{"formula": "monoclinic GeHfO₄", "sg": "P2₁/c", "xc": "DFT (PBEsol)", "hole effective mass (harmonic mean over directions) [mₑ]": 1.887, "Voigt–Reuss–Hill shear modulus [GPa]": 110.4, "Young's modulus (Voigt–Reuss–Hill average) [GPa]": 283.8, "ν_VRH": 0.285, "polycrystalline P-wave velocity [km s⁻¹]": 6.775}
{"formula": "V7Ir", "sg": "I4/mmm", "xc": "DFT (PBEsol)", "average volume per atom [Å³ per atom]": 13}
{"formula": "orthorhombic NaSe₃", "sg": "Imm2", "xc": "revTPSS", "electronic DOS in a window of about ±0.2 eV centered on the Fermi energy [states/eV per atom]": 0.315, "average Fermi velocity [10⁵ m/s]": 4.583}
{"formula": "CsGeF3", "sg": "R3c", "xc": "r2SCAN+SOC", "enthalpy of formation [eV per atom]": -2.6}